r²SCAN gives an O atom (bonded to 3 Ga at 1.86 to 1.89 Å) in a-In-Ga-O (cation ratio In:Ga = 1:5) (defect-free quenched configuration #5) (remark: such values missed their lab check; a learned potential made the glass) a ¹⁷O quadrupole coupling constant (C_Q) of 5.47 MHz and an EFG tensor asymmetry of 0.58.
r²SCAN predicts that an O atom (bonded to 2 In and 2 Ga; 2.89 Å from the defect) at an O vacancy (charge 0; the missing O was bonded to 2 Ga; nearest metals Ga at 1.6 Å, Ga at 1.7 Å, Ga at 2.6 Å, In at 3.3 Å and In at 3.5 Å) in a-In-Ga-O (cation ratio In:Ga = 1:2) (remark: such values missed their lab check; a learned potential made the glass) has a ¹⁷O quadrupole coupling constant (C_Q) of -3.01 MHz and an EFG tensor asymmetry of 0.78.
LAK on r2SCAN geometries gives an O atom (bonded to 3 In and 1 Ga; 2.55 Å from the defect) at an O vacancy holding one H (charge -1; as H on metal; the missing O was bonded to 2 In and 1 Ga; nearest metals Ga at 1.9 Å, In at 2.2 Å, In at 2.3 Å, In at 3.0 Å and In at 3.6 Å) in a-In-Ga-O (cation ratio In:Ga = 2:1) (remark: such values missed their lab check; a learned potential made the glass; it may ionize in a larger cell; metals trap two of the electrons, and in HSE06 such forms are almost never as stable as charge +1; includes a lasting rearrangement of the glass) a ¹⁷O quadrupole coupling constant (C_Q) of 1.49 MHz.
HSE06 on r2SCAN geometries predicts that an O atom (bonded to 2 In and 2 Ga at 1.85 to 2.22 Å) in amorphous 3:2:1 indium-gallium-zinc oxide (defect-free quenched configuration #4) (remark: such values missed their lab check; a learned potential made the glass) has a ¹⁷O quadrupole coupling constant (C_Q) of 2.72 MHz.
HSE06 on r2SCAN geometries gives an O atom (bonded to 1 Ga and 4 Zn at 1.85 to 2.41 Å) in amorphous In-Ga-Zn oxide (In:Ga:Zn = 2:1:3) (defect-free, quenched sample 4) (remark: such values missed their lab check; a learned potential made the glass) a ¹⁷O quadrupole coupling constant (C_Q) of -1.62 MHz.
r²SCAN gives an O atom (bonded to 1 In, 1 Ga and 1 Zn; 3.52 Å from the defect) at interstitial H (charge +1; as a hydroxyl; nearest metals Ga at 2.4 Å, In at 2.7 Å, Ga at 3.0 Å, Zn at 3.1 Å and Ga at 3.4 Å) in amorphous 1:4:1 indium-gallium-zinc oxide (remark: such values missed their lab check; a learned potential made the glass) a ¹⁷O quadrupole coupling constant (C_Q) of 5.22 MHz and an EFG tensor asymmetry of 0.09.
HSE06 on r2SCAN geometries predicts that an O atom (bonded to 2 Ga and 1 Zn; to 3 Ga and 1 Zn without the defect; 2.59 Å from the defect) at an O vacancy holding two H (charge +2; as one H on metal and a hydroxyl; the missing O was bonded to 2 Ga and 1 Zn; nearest metals Ga at 1.7 Å, Zn at 2.0 Å, Ga at 2.5 Å, Zn at 2.9 Å and Ga at 3.1 Å) in a-Ga-Zn-O (cation ratio Ga:Zn = 2:1) (remark: such values missed their lab check; a learned potential made the glass; includes a lasting rearrangement of the glass) has a ¹⁷O quadrupole coupling constant (C_Q) of 5.45 MHz.
r²SCAN gives an O atom (bonded to 2 Ga and 1 Zn at 1.85 to 1.95 Å) in amorphous Ga-Zn oxide (Ga:Zn = 5:1) (defect-free, quenched sample 6) (remark: such values missed their lab check; a learned potential made the glass) a ¹⁷O quadrupole coupling constant (C_Q) of 5.66 MHz and an EFG tensor asymmetry of 0.69.
LAK on r2SCAN geometries gives an O atom (bonded to 2 In and 1 Ga; 3.77 Å from the defect) at an O vacancy with one H 2.6 Å away (charge -1; as H on metal; the missing O was bonded to 2 In and 2 Zn; the metals nearest to the vacant site are In at 1.6 Å, In at 1.9 Å, Zn at 2.6 Å, Zn at 2.7 Å and Zn at 2.9 Å) in amorphous In-Ga-Zn oxide (In:Ga:Zn = 5:1:6) (remark: such values missed their lab check; a learned potential made the glass; it may ionize in a larger cell; metals trap two of the electrons, and in HSE06 such forms are almost never as stable as charge +1) a ¹⁷O quadrupole coupling constant (C_Q) of -5.20 MHz.
r²SCAN gives an O atom (bonded to 2 Ga and 1 Zn; 2.42 Å from the defect) at interstitial H (charge +1; as a hydroxyl; nearest metals Ga at 2.4 Å, Zn at 2.7 Å, Ga at 2.8 Å, Zn at 2.8 Å and Ga at 3.4 Å) in a-Ga-Zn-O (cation ratio Ga:Zn = 1:1) (remark: such values missed their lab check; a learned potential made the glass) a ¹⁷O quadrupole coupling constant (C_Q) of 4.95 MHz and an EFG tensor asymmetry of 0.20.
LAK on r2SCAN geometries gives an O atom (bonded to 1 Ga and 3 Zn; 3.53 Å from the defect) at interstitial H (charge -1; as a hydroxyl; nearest metals Zn at 2.3 Å, Zn at 2.3 Å, Zn at 2.4 Å, Zn at 2.6 Å and Zn at 2.9 Å) in a-Ga-Zn-O (cation ratio Ga:Zn = 1:5) (remark: such values missed their lab check; a learned potential made the glass; it may ionize in a larger cell; metals trap two of the electrons, and in HSE06 such forms are almost never as stable as charge +1; includes a lasting rearrangement of the glass) a ¹⁷O quadrupole coupling constant (C_Q) of -1.25 MHz.
r²SCAN predicts that an O atom (bonded to 2 In and 1 Ga at 1.85 to 2.19 Å) in amorphous 3:1:1 indium-gallium-zinc oxide (defect-free quenched configuration #5) (remark: such values missed their lab check; a learned potential made the glass) has a ¹⁷O quadrupole coupling constant (C_Q) of 5.27 MHz and an EFG tensor asymmetry of 0.50.